First-principles data

Task: estimate the rVV10 result for AsP5Te6 (Cm, no. 8).
Answer: enthalpy of mixing ΔH_mix from the P-3m1 end members AsTe and PTe 0.149 meV atom⁻¹